Simulation summary

* trigonal HfZr₂N₃(101̄0) (P3̄m1), 8.3 Å thick film: r2SCAN+rVV10 density of states within about 0.2 eV of the Fermi level 0.456 states/eV per atom